compound & case & functional & remark & principal ²⁷Al hyperfine value (smallest in size) [MHz] & principal ²⁷Al hyperfine value (middle in size) [MHz] & principal ²⁷Al hyperfine value (largest in size) [MHz] \\
\hline
corundum (Al2O3) & W_i, charge +1, spin 1/2, about Ci symmetry, nucleus: Al with 6 O at 1.79 to 2.22 Å and 1 W at 2.28 Å, 2.28 Å from the atom with the most spin, mean of 2 alike & hybrid DFT (HSE06) & the isotropic part lacks core polarization & -24.0 & -25.8 & -26.5 \\
wurtzite AlN & Al_N, charge +3, spin 1/2, about C1 symmetry, nucleus: Al with 4 N at 1.87 to 1.91 Å, 4.68 Å from the atom with the most spin & hybrid DFT (HSE06) & this charge is never the stable one; the isotropic part lacks core polarization & 22.1 & 22.1 & 28.2 \\